Simulation summary

Compound, Case, Theory, Remark, "Impurity segregation energy from substitutional solution in bulk silver, energetically most favourable site (negative if bound) [eV]"
tellurium at the Σ5 (210)[001] symmetric tilt grain boundary in fcc silver, one solute atom per 0.75 nm², RPBE, the same calculation in r2SCAN missed its lab check, -0.47